## SiGeN2O in P21, +2% biaxial strain in the (100) plane
DFT-PBEsol results
remark: doubtful
hole effective mass (harmonic mean over directions): 5.379 m_e

## KSe₃Cl in No. 160
DFT (LDA) results
remark: doubtful
hole effective mass (harmonic mean over directions): 1.624 m_e

## chalcostibite CuSbS2 in Pnma, +0.8% biaxial strain in the (001) plane
DFT-PBE results
hole effective mass (harmonic mean over directions): 2.503 m_e
E(ε) − E(0): 0.653 meV per atom
avg. in-plane stress (+ = tension): 0.692 GPa

## Rb2MoO4 in Fd-3m
DFT (LDA) results
hole effective mass (harmonic mean over directions): 2.619 m_e

## MgZn₃Se₄ in No. 156
GLLB-SC results
hole effective mass (harmonic mean over directions): 0.361 m_e

## BiNbCl₈ in No. 12
PBE+D3(BJ) results
remark: doubtful
hole effective mass (harmonic mean over directions): 0.546 m_e

## SnGeSi₄O₁₂ in No. 5, -2% (001) biaxial strain
DFT-PBE results
hole effective mass (harmonic mean over directions): 3.106 m_e
E(ε) − E(0): 3.910 meV per atom
avg. in-plane stress (+ = tension): -1.890 GPa

## MgGeO₂ in No. 99
DFT (LDA) results
remark: doubtful
hole effective mass (harmonic mean over directions): 1.606 m_e

## Y₂Ga₂AlInN₆ in No. 1, +1.6% (001) biaxial strain
DFT-PBE results
hole effective mass (harmonic mean over directions): 1.565 m_e
E(ε) − E(0): 5.477 meV per atom
avg. in-plane stress (+ = tension): 3.843 GPa

## Ba₃Ti₂SnO₉ in No. 123, +1.6% (100) biaxial strain
DFT-PBE results
remark: doubtful
hole effective mass (harmonic mean over directions): 1.304 m_e

## BaCaTi₂O₆ in No. 38
DFT (r2SCAN) results
hole effective mass (harmonic mean over directions): 1.311 m_e

## ZnGeCl6, sheet
DFT (r2SCAN) results
remark: doubtful
hole effective mass (harmonic mean over directions): 1.983 m_e

## pyrochlore-type lanthanum zirconium oxide, uniaxially strained by -2.4% along [001], zero transverse strain
DFT-PBEsol results
hole effective mass (harmonic mean over directions): 0.802 m_e
E(ε) − E(0): 7.649 meV per atom
uniaxial tensile stress (negative in compression): -6.954 GPa

## lithium metaphosphate in No. 160
rVV10 results
hole effective mass (harmonic mean over directions): 2.217 m_e

## Cd₈SSeTe₆ in No. 25
DFT-PBE results
hole effective mass (harmonic mean over directions): 0.217 m_e

## PbZn₄S₅ in No. 119
DFT-PBEsol results
hole effective mass (harmonic mean over directions): 0.381 m_e